| Formula | Case | Method | Remark | Binding energy against the free atom (positive if bound) [eV] |
|---|---|---|---|---|
| single Bi atom on hydroxylated α-Al<sub>2</sub>O<sub>3</sub>(0001) carrying 15.3 bridging OH nm⁻² | adsorption only, no surface reaction | HSE06+D3(BJ)//r2SCAN+rVV10 | the same calculation in r2SCAN+rVV10 missed its lab check | 0.50 |